gadolinium monosilicide [Pnma], (010) slab, 7.7 Å film; HISS; calculated bandgap energy: 0.0 eV
GaRh2BaAs [I4mm], (100) slab, 8.4 Å film; DFT (LDA); electron work function: 3.7 eV
Mg4CaSrO6 [C2/m]; DFT-PBEsol; polycrystalline transverse sound velocity: 4.280 km/s; Debye temperature from elastic wave velocities: 622.7 K
Ga4Co2Zr3 [C2/m]; DFT-HSE06; calculated bandgap energy: 0.0 eV
Ga8NP7 [R3], neutral Ga-on-P antisite (Ga(P)) (site 3 of 3), 32-atom cell, from the pure elements; SG4 (remark: doubtful: it includes the strain energy of another functional's geometry); ΔEf: 1.0 eV
clinopyroxene FeNaGe2O6, neutral missing Fe atom (V(Fe)), 40-atom cell; DD-r²SCANH (remark: not the ground state); calculated HOMO-LUMO gap: 0.536 eV; total magnetic moment per cell: 12 Bohr magnetons; highest spin moment of any atom: 4.123 Bohr magnetons
Hf3S3Se2Te [R3], freestanding sheet, 1 layer; HSE06+D3; calculated minimum direct band gap: 2.061 eV
Au3Sc [Pmmn], (001) slab, 14.9 Å film; DFT-r2SCAN; average nearest-neighbour interatomic distance: 2.849 angstrom; film thickness measured between the outermost atomic centers: 13.24 angstrom; shortest nearest-neighbor distance: 2.797 angstrom